When the antimony dopant replacing silicon at site 4 of atomic plane 3 (coordinated by 4 Si) at the interface between silicon and amorphous Ti₀.₅₀Si₀.₅₀, sample 14 is calculated with HSE06 (VASP, unrelaxed), the dopant segregation energy referenced to the bulk is -0.672 eV and the electron SBH shift is -0.408 eV.
We ran PET-MAD (a learned potential) on a Σ3(112) boundary in molybdenum, modeled in a 3-fold cell and decorated with interstitial S in void 1 and interstitial C in void 2 and found that its grain boundary segregation energy per defect is -0.358 eV and its excess volume is 0.561 Å.
We ran PET-MAD (a learned potential) on Si hopping along Si²⁺-O-Si⁴⁺ at a Si(001)/SiO2 interface, model B (across 20: Si-O-Si 149°) at +1.4% strain and found that its reaction energy of the hop is 0.925 eV and its migration energy is 1.08 eV.
When the As jump along Ge-O-Si(IV), with Ge substituted for Si(III), across Si-O-Si linkage no. 33 (149°) in model A of the Si(111)–SiO₂ interface at a strain of -5.0% is calculated with PET-MAD (a learned potential), the defect formation energy E_form, taking the atom in crystalline silicon as the reference is 3.25 eV and the reaction energy of the hop is 1.22 eV.